First-principles data

[vdW-DF-cx] Li2GeSeTe (space group P21/m) (remark: doubtful: it includes the strain energy of another functional's geometry): E_f = -0.73 eV atom⁻¹
[PBEsol] Sc2TiZnC (space group P4/mmm, tetragonal): volume = 16.3 Å³ per atom
[MS2] Ta2Ru3Al (space group P4/mmm, tetragonal): E_f = -0.56 eV atom⁻¹
[r2SCAN] NaNCO (space group R3m, rhombohedral), at 5 GPa: ΔV/V = -12.13 %